Calculated properties

1. MgZnO₂ (Pmc21) with 6.25% of the Zn sites occupied by In (1.3×10²¹ cm⁻³), ordered alloy phase, periodic dopants in the neutral charge state, undoped r2SCAN lattice vectors, spin-orbit effects omitted: r²SCAN (remark: not checked against measurements) doped-to-undoped band velocity ratio at the Fermi surface, corrected for supercell band folding 0.97, Bloch spectral weight of the unfolded band at the Fermi level E_F 80 %, indium admixture in the band at the Fermi energy 19 %, wavefunction weight of the undoped band on the replaced atom at k_F 1.9 %
2. gas-phase protolysis Ru(C2H5)Cp(CO)2 + HBr → RuCpBr(CO)2 + C2H6: ωB97M-V//ωB97X-D3(BJ) (remark: this method missed its lab check on transition metals' reaction enthalpies) H(products) − H(reactants) at 298 K -124.5 kJ/mol, reaction Gibbs energy Δ_rG at 100 °C and 1 bar -127.3 kJ/mol, reaction Gibbs energy Δ_rG at 200 °C and 1 bar -127.7 kJ/mol, reaction Gibbs energy Δ_rG at 300 °C and 1 bar -127.9 kJ/mol, reaction Gibbs energy Δ_rG at 400 °C and 1 bar -127.9 kJ/mol
3. the gas-phase abstraction Rh(EtCp)(cod) + CH3 → Rh(cyclo[CH2CH2CHCHCH2CHCHCH])(EtCp) + CH4, cod: 1,5-cyclooctadiene: transition-state theory with Eckart tunneling on ωB97M-V//ωB97X-D3(BJ) (remark: not checked against measurements) common logarithm of the limiting high-pressure reaction probability per collision at 100 °C -8.4, common logarithm of the limiting high-pressure reaction probability per collision at 200 °C -7.7, common logarithm of the limiting high-pressure reaction probability per collision at 300 °C -7.1, common logarithm of the limiting high-pressure reaction probability per collision at 400 °C -6.7
4. GaAs [F-43m], Ge on Ga's site at the Ga core of the perfect 60° dislocation, Burgers vector 1/2⟨110⟩, line along ⟨110⟩, glide plane (111), core structure: glide set, with a 5/7 ring and a single period, one defect per 16.0 Å of line: r²SCAN nearest-neighbor distance of Ge at the dislocation core, charge state -1 2.42 Å, Löwdin charge on Ge at the dislocation core in charge state -1 0.03 e, lowest-energy site to core center distance (q = -1) 1.0 Å, percentage excess in Voronoi volume, in the pristine core, at its preferred site in charge state -1 16.6 %
5. amorphous In-Zn-O with In:Zn = 1:3, Zn atom (neighbours O at 1.96, 1.99 and 2.04 Å; H at 1.67 Å; nearest metal Zn at 2.83 Å; 1.67 Å from the defect) at an O vacancy holding two H (charge 0; as two H on metals; the missing O was bonded to 4 Zn; nearest metals Zn at 1.7 Å, Zn at 2.0 Å, Zn at 2.5 Å, Zn at 3.1 Å and Zn at 3.4 Å): LAK ΔSCF on r2SCAN geometries (remark: not checked against measurements; a learned potential made the glass; includes a lasting rearrangement of the glass) Zn 2p chemical shift in binding energy, referenced to the average of all Zn sites in the defect-free film 0.47 eV
6. dissociation of adsorbed AlH(CH₃)₂ into Al(CH₃)₂* and H* on Al-terminated RuAl(100) bearing 1.9 PF₃ per nm², lateral cell area: 1.07 nm²: RPBE//rev-vdW-DF2 E_a of the reverse step, with the products adsorbed apart as the reference 0.41 eV, E_TS − E(gas-phase reactant) -0.43 eV, change in apparent activation energy relative to the clean surface, both measured from the gas phase -0.15 eV
7. InAlP2 [P-4m2], Cr on In's site: DD-RSH-CAM (remark: less sure for a partly filled d or f shell; this method missed its lab check) trap level E_t − E_v (0/-) 0.79 eV, trap depth E_c − E_t (0/-) 1.58 eV
8. the gas-phase dissociative electron attachment e⁻ + CoCp(CO)(OH2) → CoCp(CO)⁻ + H2O: PBE0-D3(BJ)//ωB97X-D3(BJ) (remark: not checked against measurements; a ground state's spin is unsure) thermodynamic threshold energy at 0 K -0.54 eV